* Lu2Ga (I4/mmm), with the lattice vectors of Y2Ga: DFT-HSE06 density of states within about 0.2 eV of the Fermi level 0.577 states/eV per atom, mean Fermi velocity 4.777 10⁵ m/s
* ZrTaN (P4/nmm): BEEF-vdW volume 14.7 Å³ per atom
* Be2Ti (P6/mmm): HISS density of states within about 0.2 eV of the Fermi level 0.394 states/eV per atom, mean Fermi velocity 5.811 10⁵ m/s
* HfRu2B2 (I4/mmm): MACE-MPA-0 (machine-learned potential) bulk modulus 228 GPa
* Mg2Rh (C2/c): DFT-PBEsol longitudinal speed of sound in a polycrystal 4.880 km/s, transverse speed of sound in a polycrystal 2.237 km/s, elastic Debye temperature 296.4 K
* NbRuPd (P6_3/mmc): DFT-PBEsol formation energy -0.19 eV per atom
* Y2S2Te (P-3m1): r2SCANh theoretical smallest direct gap 2.989 eV
* YZnSn2 (P4/nmm), under biaxial strain of -0.5% in the (001) plane: DFT-HSE06 density of states within about 0.2 eV of the Fermi level 0.362 states/eV per atom, energy relative to the unstrained cell 0.455 meV/atom, mean in-plane stress, positive in tension -0.551 GPa